Simulation summary

the gas-phase reaction RhCp(CO)(CNMe) → RhCp(CO) + CNMe, CNMe: methyl isocyanide
functional: PBE0-D3(BJ)
remark: not checked against measurements; a ground state's spin is unsure
ΔH_diss(298 K) of the bond: 239.3 kJ mol⁻¹
entropy change of the reaction at 298 K and 1 bar: 139 J/(mol K)